Compound & System & Theory & Remark & Result \\
\hline
gaseous ZnMe2(NH3) & name: amminedimethylzinc & ωB97M-V without VV10//ωB97X-D3(BJ) & not checked against measurements & electronic contribution to the mean static polarizability 10.0 Å3 \\
conversion of NH₂* + O* into NH* + OH* on the Si-terminated PtSi(011) slab (bulk cell with b < a < c) & - & RPBE//rev-vdW-DF2 & not checked against measurements; the surface itself rearranges & Δ_rE for separately adsorbed species 0.33 eV \\
gaseous BMe2(NHiPr) & - & PBE0-D3(BJ) & - & B-C bond distance, center to ligand 1.583 angstrom; B-N bond distance, center to ligand 1.399 angstrom; q_IAO of the central B 0.34 e; Bader charge of the central B atom 2.06 e \\
clean Mo(110) surface & surface Mo atom (bonded to 10 Mo, and to 3 C of the adsorbate; 0.1 Å above the adsorbate-free surface's top heavy atom) beside intact adsorbed thiophene, coverage 0.89 × 10¹⁴ cm⁻² & RPBE ΔSCF on r²SCAN+rVV10 geometries & its lab check passed, but had no case like this; at best metastable, as a reacted form is lower & molybdenum 3d5/2 electron binding energy below the Fermi level after calibration against a single experimental peak 227.80 eV; Mo 3d5/2 relative binding energy (substrate line set to zero) -0.09 eV \\
initially bare NiSi(010), in the setting Pnma, whose b is the shortest axis, after adsorbing 28.3 H per nm² & 1.13 nm² cell & rev-vdW-DF2//r²SCAN+rVV10 & a rebuilt layer, which a real surface needn't reach; the starting surface has a lower form & electron work function 4.66 eV; work-function difference, modified minus unmodified surface -0.21 eV \\
a 5-layer stack of WS2 in AbA BcB CbC BaB AcA stacking & sites lettered from the bottom, anions in capitals & r²SCAN+rVV10 & - & lattice constant set equal to that of the freestanding monolayer 3.173 angstrom \\
surface step MoF₅* + SiH₃* → MoF₄* + SiH₃F* on the silicon-terminated (112) face of tetragonal MoSi₂ & - & r²SCAN+rVV10//rev-vdW-DF2 & the same calculation in rev-vdW-DF2 missed its lab check; no saddle, as the path falls straight to the products; further bonds break past the saddle & proposed-path barrier height with the reactants adsorbed far apart as the zero of energy 0.84 eV \\
amorphous In-Ga-Zn oxide (In:Ga:Zn = 2:2:1) & Zn atom (bonded to 5 O at 1.89 to 2.22 Å), defect-free, quenched sample 6 & DFT (r2SCAN) & such values missed their lab check; a learned potential made the glass; the sign means little, as η is near 1 & ⁶⁷Zn quadrupolar coupling constant C_Q -31.5 MHz; η_Q 0.94 \\
reaction Cu(Me-amd)* → Cu(CH3NC(CH3)NCH2)* + H* on Cu(111) & Me-amd: N,N'-dimethylacetamidinate & harmonic transition-state theory on RPBE//rev-vdW-DF2 & - & log10 of the rate constant of the forward reaction in s⁻¹ at 200 °C 4.2; log10 of the rate constant of the forward reaction in s⁻¹ at 300 °C 5.8; log10 of the rate constant of the forward reaction in s⁻¹ at 400 °C 7.0; log10 of the reverse rate coefficient in s⁻¹ per surface site at 300 °C, for unit coverages of the reacting species 8.5; log10 of the reaction probability per incident gas molecule at 300 °C -1.7 \\
aqueous equilibrium [WO4]²⁻ + H3PO4 + H2O ⇌ [WO2(HPO4)(OH)2(H2O)]²⁻ & ligand, in any protonation state: phosphate & ωB97M-V/SMD//B3LYP-D4 with 12 explicit outer waters plus a DLPNO-CCSD(T) correction found without them & not checked against measurements, and ωB97M-V/SMD's mean absolute error on binding constants is 1.8 log units & log K_eq at 25 °C 5.0 \\
clean Ru(0001) surface & TaCl5 adsorbed on a full inhibitor layer of aniline (bound by aniline → C6H6N* + ½ H2; 1.9 per nm²), 1.57 nm² periodic slab model & r²SCAN+rVV10 & the inhibitors move aside, over an unknown barrier & nearest-neighbor distance from the molecule's Ta to surface Ru 2.50 angstrom; height of the precursor Ta atom above the topmost heavy atom of the undisturbed layer 0.0 angstrom; Q_Bader(adsorbate) -1.01 e \\
Co(0001), with a full layer of H in fcc hollows & band of the in-plane vibration of H bonded to three Co (the 2nd highest in wavenumber of 4 such; 19 modes per cell), slab model with a cell area of 0.8 nm² & rev-vdW-DF2 & such values missed their lab check in r2SCAN+rVV10 & intensity-weighted centroid of the harmonic frequencies 1032 cm⁻¹ \\